Calculated properties

corundum (Al2O3), Ga-for-Al substitution complexed with a vacancy on the Al sublattice, charge 0, spin 3/2, about C1 symmetry by HSE06 (remark: a state with opposed spins is lower; the ground state is unsure) → combined contribution of all aluminum atoms to the net spin magnetisation -0.04 electrons, combined contribution of all gallium atoms to the net spin magnetisation -0.01 electrons, combined contribution of all oxygen atoms to the net spin magnetisation 3.04 electrons
4H-SiC (P63mc), Al on Si's site next to Ge on Si's site, 4H polytype, charge 0, spin 1/2, on the hexagonal site of Si and the hexagonal site of Si, about C1 symmetry by DD-PBE0 on HSE06 geometries (remark: probably depends on the cell's size) → combined contribution of all aluminum atoms to the net spin magnetisation 0.02 electrons, combined contribution of all carbon atoms to the net spin magnetisation 0.94 electrons, combined contribution of all germanium atoms to the net spin magnetisation 0.01 electrons, combined contribution of all silicon atoms to the net spin magnetisation 0.03 electrons
HfO2 (Pca21), Al-for-Hf substitution complexed with a N-for-O substitution, charge +3, spin 1/2, on the O site with 3 Hf at a mean 2.10 Å, about C1 symmetry by PBEsol on HSE06 geometries (remark: the electron may be partly the host's own) → combined contribution of all aluminum atoms to the net spin magnetisation 0.02 electrons, combined contribution of all hafnium atoms to the net spin magnetisation 0.03 electrons, combined contribution of all nitrogen atoms to the net spin magnetisation 0.52 electrons, combined contribution of all oxygen atoms to the net spin magnetisation 0.43 electrons
w-AlN, Sc-for-Al substitution complexed with an Y-for-Al substitution, charge -1, spin 1/2, about C1 symmetry by r2SCAN on HSE06 geometries → combined contribution of all aluminum atoms to the net spin magnetisation 0.20 electrons, combined contribution of all nitrogen atoms to the net spin magnetisation 0.25 electrons, combined contribution of all scandium atoms to the net spin magnetisation 0.33 electrons, combined contribution of all yttrium atoms to the net spin magnetisation 0.21 electrons
ordered Hf0.5Zr0.5O2 (Pc), Al-for-Zr substitution complexed with a W-for-Hf substitution, polar orthorhombic phase, Hf and Zr in alternate (001) planes, charge -2, spin 3/2, about C1 symmetry by DD-PBE0 on HSE06 geometries → combined contribution of all aluminum atoms to the net spin magnetisation 0.01 electrons, combined contribution of all hafnium atoms to the net spin magnetisation 0.04 electrons, combined contribution of all oxygen atoms to the net spin magnetisation 0.63 electrons, combined contribution of all tungsten atoms to the net spin magnetisation 2.18 electrons, combined contribution of all zirconium atoms to the net spin magnetisation 0.14 electrons
rutile TiO2, Al-for-Ti substitution complexed with a F-for-O substitution, charge -1, spin 1/2, about C1 symmetry by DD-PBE0 on HSE06 geometries → combined contribution of all aluminum atoms to the net spin magnetisation 0.00 electrons, combined contribution of all fluorine atoms to the net spin magnetisation 0.00 electrons, combined contribution of all oxygen atoms to the net spin magnetisation 0.03 electrons, combined contribution of all titanium atoms to the net spin magnetisation 0.97 electrons
hexagonal La2O3 (P-3m1), Al on La's site next to Al on La's site, charge +1, spin 1/2, about C1 symmetry by r2SCAN on HSE06 geometries → combined contribution of all aluminum atoms to the net spin magnetisation 0.00 electrons, combined contribution of all lanthanum atoms to the net spin magnetisation -0.01 electrons, combined contribution of all oxygen atoms to the net spin magnetisation 1.02 electrons
beta-Ga2O3 (C2/m), Al-for-Ga substitution complexed with a Be-for-Ga substitution, charge +1, spin 1, on the Ga site with 4 O at a mean 1.84 Å and the Ga site with 6 O at a mean 2.00 Å, about C1 symmetry by HSE06 → combined contribution of all aluminum atoms to the net spin magnetisation 0.00 electrons, combined contribution of all beryllium atoms to the net spin magnetisation -0.01 electrons, combined contribution of all gallium atoms to the net spin magnetisation -0.04 electrons, combined contribution of all oxygen atoms to the net spin magnetisation 2.05 electrons
C (Fd-3m), Al substitutional complexed with a S substitutional, charge 0, spin 1/2, about Cs symmetry by PBEsol on HSE06 geometries → combined contribution of all aluminum atoms to the net spin magnetisation 0.01 electrons, combined contribution of all carbon atoms to the net spin magnetisation 0.71 electrons, combined contribution of all sulfur atoms to the net spin magnetisation 0.28 electrons
cubic Y2O3, Al-for-Y substitution complexed with a vacancy on the O sublattice, charge +1, spin 1/2, on the Y site with 6 O at a mean 2.28 Å, about C1 symmetry by DD-PBE0 on HSE06 geometries → combined contribution of all aluminum atoms to the net spin magnetisation 0.03 electrons, combined contribution of all oxygen atoms to the net spin magnetisation 0.30 electrons, combined contribution of all yttrium atoms to the net spin magnetisation 0.67 electrons